| Crystal | Symmetry | System | Functional | Remark | Result |
|---|---|---|---|---|---|
| Co4Pt3Pd | P4/mmm | Fe atom occupying a Pt lattice site (site 2 of 2), doped with 8.33% iron | r2SCAN | - | unit cell dimension a 2.668 Å; lattice parameter c 14.85 Å; average nearest-neighbor distance at the 12-coordinate dopant site 2.588 Å; change in cell volume per atom -0.693 % |
| Bi2AsSe(11-20) slab | R-3m | d_slab = 10.2 Å | r2SCAN+D3(BJ)+SOC | - | E_vac − EF 4.39 eV |
| Y2NiGe | - | (010)-oriented slab, ~8 Å thick, indexed on the ordered crystal's axes, outermost Ni replaced by Pt | r2SCAN | - | computed E_gap 0.00 eV |
| Ti4VIr3(100) slab | I4/mmm | d_slab = 4.3 Å | HSE06 | doubtful: it includes the strain energy of another functional's geometry | specific surface energy 2.09 J/m2 |